[PET-OMat-S (machine-learned potential)] FePd₃Cu [C2/m]: E_f = -0.10 eV atom⁻¹
[DFT (PBEsol)] Nb₅W [C2/m]: a-axis length = 7.953 Å, length of lattice vector b = 4.579 Å, lattice parameter c = 5.644 Å, density = 10.48 g cm⁻³, mean nearest-neighbour distance = 2.796 Å, average nearest-neighbor distance around W (CN = 8) = 2.808 Å
[HSEsol] monoclinic Ga₂Se₃, rhodium-for-gallium substitution (RhGa) (site 1 of 2), 8.33% Rh (remark: doubtful): computed maximum gap around the Fermi energy = 0.843 eV [lab value: undoped Ga2Se3 (β, Cc): band gap = 1.96 eV (300 K, indirect, electroabsorption)]
[MACE-MPA-0 (machine-learned potential)] BaLaBi [I4/mmm]: mean atomic volume = 39.9 Å³/atom
[HSE06 hybrid DFT] Zr₃NO [R3̄], (0001) facet, 5.2 Å film: near-Fermi-level density of states (DOS, window half-width ≈ 0.2 eV) = 0.577 states/eV per atom
[r2SCAN meta-GGA] In₂AlBP₄ [Amm2], lead-for-aluminum substitution (PbAl), 1 in 4: a-axis length = 3.862 Å, length of lattice vector b = 7.818 Å, lattice parameter c = 11.13 Å, ⟨d⟩ from the doped site to its 4 NNs = 2.624 Å, volumetric strain based on volume per atom = 2.458 %
[r2SCAN meta-GGA] MgZnS2 [P-4m2], Sb substituting for S, 1 in 16: total spin moment ms of the cell = 1 μB, maximum site-projected spin moment = 0.304 μB
[SevenNet-0 (machine-learned potential)] MnCoPtAl [F4̄3m]: mean atomic volume = 13.5 Å³/atom
[SevenNet-0 (machine-learned potential)] Hf₃Ru₂Ni [P4/mmm], (110) facet, 11.3 Å film: surface energy γ = 1.54 J/m2
[PET-OMat-S (machine-learned potential)] Ti₃VRu₈Ni₄ [I4/mmm]: polycrystalline transverse sound velocity = 3.167 km/s, θD from the mean sound velocity = 445.6 K
[r2SCAN+SOC] Chevrel-phase SrMo₆Se₈, tellurium-for-selenium substitution (TeSe) (3-fold site), 1 in 16: near-Fermi-level density of states (DOS, window half-width ≈ 0.4 eV) = 0.362 states/eV per atom
[vdW-DF2] FeAl₂B₂ [P4/mbm], neutral interstitial boron (Bᵢ), 40-atom cell: near-Fermi-level density of states (DOS, window half-width ≈ 0.4 eV) = 0.316 states/eV per atom, spin polarisation in the vicinity of the Fermi level = 1.93 %, total spin moment ms of the cell = 2.767 μB, maximum site-projected spin moment = 0.477 μB
[MS2] Ba2Mg17 [R-3m], Ca substituting for Ba, 1 in 4: near-Fermi-level density of states (DOS, window half-width ≈ 0.4 eV) = 0.501 states/eV per atom
[DFT (PBEsol)] Zr₄TaN₄ [I4/m]: mean atomic volume = 12.7 Å³/atom
[HSE06+D3] ordered ReS₀.₅Te₁.₅ [P1̄], 2D slab, 1 layer: computed direct gap Eg,dir = 1.755 eV
[HSE06 hybrid DFT] Ti₃VCN₃ [R3m], (112̄0) facet, 4.4 Å film (remark: doubtful: it includes the strain energy of another functional's geometry): surface energy γ = 3.11 J/m2
[r2SCAN meta-GGA] Ca2La4As3N2 [I4/mmm], neutral La-on-Ca antisite, 33-atom cell: largest displacement magnitude among host-lattice atoms = 0.261 Å
[r2SCAN meta-GGA] Fr₂Li₂ZnHgSe₄ [C222]: mean atomic volume = 28.1 Å³/atom
[DFT (PBEsol)] TaSn₂ [Fddd], (100) facet, 8.4 Å film: near-Fermi-level density of states (DOS, window half-width ≈ 0.2 eV) = 0.743 states/eV per atom
[r2SCAN meta-GGA] Ga8Te3Se5, As substituting for Se (site 1 of 5) in a sheet, 10% As (remark: doubtful): EA = 5.36 eV
[PBEsol+U] CuAsO4 [I41md], (110) surface, 4.5 Å film: EA = 7.32 eV
[rev-vdW-DF2] Ba2TaN3 [C2/c]: computed direct gap Eg,dir = 2.063 eV
[DFT (PBEsol)] Pt₈Sn [I4/mmm], (110) facet, 11.8 Å film: near-Fermi-level density of states (DOS, window half-width ≈ 0.2 eV) = 1.130 states/eV per atom
[HISS] Au₁₂CuIn₃ [Amm2], neutral missing indium atom (VIn) (site 2 of 2), 32-atom cell: near-Fermi-level density of states (DOS, window half-width ≈ 0.4 eV) = 0.248 states/eV per atom
[MACE-MPA-0 (machine-learned potential)] Heusler HfCo₂Sn [Fm3̄m], iron-for-cobalt substitution (FeCo), 1 in 16: substitutional energy = 0.20 eV
[DFT (PBEsol)] Ag2O3 [Fdd2], (110) surface, 8.1 Å film: surface energy γ = 0.83 J/m2
[r2SCAN+SOC] Li₂HgHF₆ [C2/m], (100) facet, 11.2 Å film (remark: doubtful: the gap is so narrow that the bands may be crossed or inverted): computed bandgap energy = 0.05 eV
[HSE06 hybrid DFT] orthorhombic antiperovskite Sr₃SiO, (100) facet, 14.1 Å film: EA = 1.49 eV
[r2SCAN meta-GGA] Hf₃Fe₂In [P4/mmm], neutral interstitial hafnium (Hfᵢ), 24-atom cell (remark: doubtful): total spin moment ms of the cell = 3.607 μB, maximum site-projected spin moment = 1.140 μB
[HSE06@PBE] double perovskite Ba₂ZnWO₆, molybdenum-for-tungsten substitution (MoW), 1 in 4: computed maximum gap around the Fermi energy = 4.455 eV, computed HOMO-LUMO gap = 4.455 eV
[HSE06 hybrid DFT] Y₂Pd₃ZnSi₄ [P4̄m2], iron-for-palladium substitution (FePd) (5-fold site), 1 in 12: substitutional energy = 1.98 eV
[HSE06 hybrid DFT] Y2HfGa2, (100) film, about 14 Å thick (on the ordered crystal's own axes), with Al for the outermost Ga: near-Fermi-level density of states (DOS, window half-width ≈ 0.2 eV) = 0.813 states/eV per atom